{"compound": "MnAgZnIn", "space_group": "P4mm", "system": "-2.25% uniaxial strain along [110], other dimensions held", "method": "r²SCAN", "remark": "without LO-TO splitting", "ω_max(Γ) [cm^-1]": 203}